Simulation summary

Calculations on a neutral barium monovacancy in Ba2 H3 N1 O6 [P$\bar{6}$2m] (24-atom cell, from the pure elements) with MACE-MPA-0 (machine-learned potential) yield a formation energy of 8.53 eV.
Calculations on a neutral platinum monovacancy in Al1 Cu1 Pt2 [P4/mmm] (32-atom cell, from the pure elements) with PET-OMat-S (machine-learned potential) yield a formation energy of 1.97 eV.
With DFT-LDA, we obtain for a neutral germanium self-interstitial in Ge1 Mg1 N1 Sb1 [P3m1] (36-atom cell, from the pure elements) (remark: doubtful: it includes the strain energy of another functional's geometry) a formation energy of 0.58 eV.
With DFT (PBE), we obtain for a neutral Hf vacancy in HfGeO4 [I41/a] (24-atom cell, from the pure elements) a formation energy of 16.80 eV.
Calculations on a neutral oxygen self-interstitial in Ge1 Hf2 O8 Si1 [I$\bar{4}$] (24-atom cell, from the pure elements) with DFT-LDA (remark: doubtful: it includes the strain energy of another functional's geometry) yield a formation energy of 1.39 eV.
With MACE-MPA-0+D3(BJ) (machine-learned potential), we obtain for a neutral H interstitial in WMoSe4 [P-3m1] (36-atom cell, from the pure elements) a formation energy of 0.55 eV.
Calculations on a neutral Rh-on-Pt antisite in RhPtAl2 [P4/mmm] (under -2.25% of biaxial strain in the (001) plane, 32-atom cell, from the pure elements) with DFT (PBE) (remark: doubtful: it includes the strain energy of another functional's geometry) yield a formation energy of -0.19 eV.
With DFT-LDA, we obtain for a neutral aluminum monovacancy (next to 4 As) in Al1 As1 In1 Sb1 [P3m1] (36-atom cell, from the pure elements) (remark: doubtful: it includes the strain energy of another functional's geometry) a formation energy of 3.45 eV.
Calculations on a neutral Si-on-Co antisite in CoNiSi4 [P4/mmm] (under -1% of biaxial strain in the (001) plane, 24-atom cell, from the pure elements) with SevenNet-0 (machine-learned potential) yield a formation energy of 2.84 eV.
Calculations on a neutral oxygen monovacancy (next to 1 Sb and 1 Ta) in K3 O9 Sb2 Ta1 [P$\bar{3}$m1] (30-atom cell, from the pure elements) with DFT (PBEsol) (remark: doubtful: it includes the strain energy of another functional's geometry) yield a formation energy of 3.50 eV.
With PET-OMat-S+D3(BJ) (machine-learned potential), we obtain for a neutral selenium monovacancy (site 3 of 3) in S1 Se3 W2 [P3m1] (24-atom cell, from the pure elements) a formation energy of 3.28 eV.
Calculations on a neutral sulfur monovacancy (next to 4 Mo) in Mo6 S8 Sb1 [R$\bar{3}$] (30-atom cell, from the pure elements) with DFT (PBE) (remark: doubtful: it includes the strain energy of another functional's geometry) yield a formation energy of 1.36 eV.
With revPBE, we obtain for neutral antisite silicon on the ruthenium sublattice in Hf1 Ru2 Si2 Sr1 [P4mm] (24-atom cell, from the pure elements) (remark: doubtful: it includes the strain energy of another functional's geometry) a formation energy of 1.27 eV.
Calculations on a neutral Al vacancy in AgCuAl [P3m1] (27-atom cell, from the pure elements) with PET-MAD-S 1.6 (machine-learned potential) yield a formation energy of 0.97 eV.
With DFT (PBE), we obtain for a neutral interstitial hydrogen atom in N1 W1 [P$\bar{3}$m1] (36-atom cell, W-rich) (remark: doubtful: it includes the strain energy of another functional's geometry) a formation energy of 2.16 eV.
With SevenNet-l3i5 (machine-learned potential), we obtain for a neutral interstitial copper atom in Si [I4$_1$/amd] (under -0.8% of biaxial strain in the (001) plane, 32-atom cell, from the pure elements) a formation energy of 1.21 eV.
Calculations on neutral antisite silicon on the germanium sublattice (next to 1 Ge and 3 Si) in Ge3 Si5 [Cmm2] (32-atom cell, Ge-rich) with r2SCAN meta-GGA yield a formation energy of -0.04 eV.
With DFT (PBE), we obtain for a neutral O vacancy (site 2 of 4) in HfZrO4 [Pc] (24-atom cell, from the pure elements) a formation energy of 6.14 eV.
With DFT (PBEsol), we obtain for a neutral lithium monovacancy (site 1 of 2) in Ge1 Li4 O4 [Cmcm] (36-atom cell, from the pure elements) a formation energy of 4.32 eV.
Calculations on a neutral tin monovacancy (site 1 of 2) in Mg1 O4 Sn3 [Pmm2] (32-atom cell, from the pure elements) with rev-vdW-DF2 yield a formation energy of 3.13 eV.
Calculations on a neutral tin monovacancy (site 1 of 2) in Ge1 N4 Si1 Sn1 [Pm] (28-atom cell, from the pure elements) with DFT (PBE) yield a formation energy of 7.54 eV.
Calculations on a neutral phosphorus monovacancy (4-fold site) in Cd4 K1 P3 [R$\bar{3}$m] (under -3% of biaxial strain in the (0001) plane, 32-atom cell, from the pure elements) with r2SCAN+D3(BJ) (remark: doubtful: it includes the strain energy of another functional's geometry) yield a formation energy of 1.78 eV.
With MACE-MPA-0+D3(BJ) (machine-learned potential), we obtain for a neutral selenium monovacancy (next to 2 S) in S1 Se1 [P2] (24-atom cell, Se-rich) (remark: doubtful: it relaxed to a cell whose proportions differ from the given one's by over 8%) a formation energy of 0.88 eV.
Calculations on a neutral Sb vacancy (next to 4 In) in InGaSb2 [P-4m2] (24-atom cell, from the pure elements) with RPBE (remark: doubtful: it includes the strain energy of another functional's geometry) yield a formation energy of 1.56 eV.